Computed values

PET-OMAD-S (machine-learned potential) predicts that the Li-Tl compound Li3Tl [Fm-3m] (+0.5% biaxial strain in the (111) plane) has a lowest optical phonon at the zone centre (negative if imaginary) of 181.2 cm⁻¹.